Simulation summary

DFT-r2SCAN run on SrMg₂ZnGa intermetallic (I4mm, tetragonal) finished: unscreened free-carrier plasma energy ħω_p = 5.47 eV, lowest unscreened intraband plasma energy over electric-field directions = 4.96 eV, energy of the lowest plasmon mode = 11.17 eV, −ε′/ε″ (633 nm) = 0.75, solar-weighted absorptance of an optically thick sample = 34 %, daylight transmittance of a 10 nm film = 30 %
DFT-r2SCAN run on thallium beryllium plutonium fluoride TlBe₂PuF₈ (R-3, rhombohedral) finished: formation energy per atom = -3.4 eV atom⁻¹
r2SCAN+rVV10 run on barium bismuth telluride BaBi₂Te₄ (Cmcm, orthorhombic) finished: bulk elastic modulus = 41 GPa
r2SCAN+rVV10 run on CsK2Sb2Br9 (P-3m1) finished: E(VB) − E(VB−1) = 1.40 eV